Calculated properties

We ran r2SCAN+rVV10 on AlMe3 adsorbed on bare amorphous Al2O3 (coverage 0.90 per nm², reacted: split into AlC2H6 (on Al and O) and CH3 (on Al), 1 Al-C bond opened) (remark: not checked against measurements; one small patch, and a learned potential made the glass; counts from the monomer, though the vapour can be largely dimers; other products may be lower) and found that its reaction energy for chemisorption from the gas, with reaction at the surface (negative = exothermic) is -3.16 eV. When the process Si(OH)2(NH2)(NHSiH3) + H2O → SiH3(NH2) + Si(OH)3(NH2) in the aqueous phase (undissociated solutes at 1 mol L⁻¹ in pure water, no explicit solvent molecules) is calculated with DLPNO-CCSD(T)/CBS//B3LYP-D4 plus ωB97M-V/SMD solvation (remark: checked against only a few measurements), the free-energy change ΔG from reactants to products at 25 °C is -36.9 kJ/mol. We ran HSE06 on hydrogen interstitial migration in β-silicon nitride (path: the lowest for long-range travel along one line, charge +1) (remark: not checked against measurements) and found that its migration energy ΔEm is 1.25 eV, its activation volume for migration (positive when the barrier increases with pressure) is -1.0 Å3, its strain derivative of the migration barrier for biaxial strain in the (001) plane (tensile positive) is 11 meV/%, its (∂Em/∂ε)_min over orientations, uniaxial stress along [100], tension positive is -32 meV/% and its highest change in migration barrier per unit tensile strain over all orientations, uniaxial stress along [100] is 36 meV/%. We ran PBEsol on a 180° wall with an (010) wall plane in the polar o-phase (Pca2_1) of Hf0.5Zr0.5O2 (with the tetragonal pattern reversed and the polar layers shifted by half a cell, cations ordered in planes that alternate along c, at +2% biaxial strain across the polar axis) (remark: not checked against measurements; the cell's two walls differ) and found that its γDW is 321.1 mJ/m² and its barrier for the whole wall to move one step, with oxygen staying in its cation tetrahedron is 181.3 mJ/m². When lanthanum-doped wurtzite AlN (16.7% of cation sites) ((0001) film under +2% biaxial strain, one quasirandom Al40La8N48 supercell, lowest of the unconstrained polarization-reversal paths found, 48 f.u. reversed) is calculated with PBEsol (remark: not checked against measurements), the switching barrier Eb is 34.3 meV per formula unit. We ran r2SCAN-D4/SMD//B3LYP-D4 on Si–C bond cleavage in the SiC or SiCO cluster model Si(CH2SiH3)(OH)2-CH2SiH3 by F⁻ in aqueous solution (3 extra explicit H2O, [etchant] = 1 M, associative pathway) (remark: this method missed its lab check) and found that its ΔG‡ at 25 °C (maximum rise in G from the reactants or any prior minimum) is 134.3 kJ/mol and its log10 of the per-bond transition state theory rate in s⁻¹ at 25 °C in 1 M etchant is -10.7. We ran LAK on r2SCAN geometries on a Ga atom (bonded to 5 O; to 4 O without the defect; 2.77 Å from the defect) at an O vacancy (charge +2; the missing O was bonded to 2 Ga and 3 Zn; nearest metals Zn at 2.1 Å, Ga at 2.2 Å, Zn at 2.4 Å, Zn at 2.4 Å and Ga at 2.8 Å) in amorphous InGaZnO4 of low density (5.53 g/cm³) (remark: such values missed their lab check; a learned potential made the glass; includes a lasting rearrangement of the glass) and found that its ⁷¹Ga quadrupole coupling constant (C_Q) is -17.1 MHz. When the reaction SiH2I2 → SiH2I* + I* at a full inhibitor layer of aniline (bound by aniline → C6H6N* + ½ H2; 4.5 per nm²) on bare TiN(100) slab (in-plane cell area 1.78 nm², pressure of the gas 10 Pa) is calculated with transition-state theory on optB88-vdW//r2SCAN+rVV10 (remark: not checked against measurements; from a constrained structure, not a true saddle; the top may be a constrained point on the way into the layer; with estimated vibrations), the Arrhenius activation energy at 400 °C, relative to the adsorbed state is 1.19 eV, the log10 of the first-order rate constant for reaction of the adsorbed species, in s⁻¹, at 400 °C is 4.5, the lg(k_rev/s⁻¹), T = 400 °C is 10.0 and the log10 of the forward turnover frequency in s⁻¹ at 400 °C, neglecting the reverse reaction is -5.9. We ran r2SCAN on r2SCAN+rVV10 geometries on a B atom (bonded to 3 F, and to O of the surface) of intact adsorbed BF3 on Mo(110) with half a monolayer of O adsorbed at three-fold hollows in a (2×1) pattern (0.89 nm⁻² coverage) and found that its Bader effective charge of boron in the ground state is 2.45 e, its Bader atomic charge q(B) in the core-hole final state, hole charge counted is 2.26 e and its Bader electron gain ΔN of the adsorbate in response to core ionization (overestimates the transferred charge) is 0.58. We ran r2SCAN + a Boltzmann size-effect model on tetragonal NiZn (J ⟂ [100] within the (001) surface plane, single crystal, Fuchs-Sondheimer-type diffuse surfaces with p = 0) (remark: not checked against measurements; its bulk resistivity comes from a calculation that missed its lab check) and found that its electrical resistivity as a 5 nm thin film at 295 K is 28.7 μΩ·cm, its electrical resistivity as a 10 nm thin film at 295 K is 17.1 μΩ·cm and its electrical resistivity as a 20 nm thin film at 295 K is 10.9 μΩ·cm. When the gas-phase ligand exchange SiH3N(CH3)2 + AlH(CH3)2 → SiH4 + Al(N(CH3)2)(CH3)2 is calculated with ωB97X-D3(BJ), the Si-H distance (new bond, first product) is 1.48 Å, the Mayer bond index for the Si-H bond formed in the first product is 0.96, the Hirshfeld stockholder charge on the first product's silicon atom is 0.29 e, the interatomic distance R(Al-N) of the newly created bond in the second product is 1.78 Å, the Mayer bond order (MBO) of the newly formed Al–N bond in the second product is 1.14 and the Hirshfeld charge at the Al center of the second product is 0.57 e. When a shorted ferroelectric capacitor with P4mm BaTiO3(001) meeting the terminal Ni plane of NiAl(001) at both interfaces (17-cation-layer film, BaO termination, CsCl-structured NiAl strained to the film lattice, abrupt monodomain model, polarization pointing from the first layer to the last) is calculated with r2SCAN+rVV10 (remark: not checked against measurements), the N(EF) in cation plane 7 is 1.9e-06 per eV per cation, the N(EF) in cation plane 8 is 2.1e-05 per eV per cation, the N(EF) in cation plane 9 is 1.8e-07 per eV per cation, the N(EF) in cation plane 10 is 1e-05 per eV per cation, the N(EF) in cation plane 11 is 1.8e-07 per eV per cation and the N(EF) in cation plane 12 is 8e-05 per eV per cation. We ran RPBE on molybdenum-on-aluminum-site plus aluminum monovacancy pair in Al5Mo (space group R-3c) (remark: the same calculation in r2SCAN missed its lab check on diffusion in compounds) and found that its effective E_f of the defect in stoichiometric material at 300 °C is 2.95 eV. We ran r2SCAN on Al on Zr's site next to interstitial H in monoclinic ZrO2 (space group P21/c) (charge -2, C1 symmetry, local vibrational mode: the 2nd highest of 3) and found that its harmonic frequency ω is 1339 1/cm, its harmonic vibrational frequency (72-site supercell, single k-point) is 1344 1/cm, its harmonic LVM frequency ω after D-for-H substitution at the defect is 966 1/cm and its ω_harm (¹⁶O→¹⁸O, one O at 1.88 Å from defect Al) is 1337 1/cm. When gaseous BiMe2 is calculated with PBE0-D3(BJ), the d(Bi-C), centre to ligand is 2.253 Å, the intrinsic atomic orbital partial charge on the central bismuth is 0.46 e and the atoms-in-molecules (AIM) charge of the central Bi atom is 0.62 e. When interstitial oxygen in amorphous indium gallium oxide (In:Ga = 1:2) (site that at defect charge 0 hosts a peroxo group, with two O–Ga bonds of 1.90 and 2.05 Å from one O and two of 1.97 and 2.01 Å from the other) is calculated with HSE06 (remark: a learned potential made the glass; not checked against measurements, and a related check on crystals missed; the RPA puts such levels lower in energy; one site in one model; includes a lasting rearrangement of the glass), the transition level (0/2−) below Ec is 1.36 eV.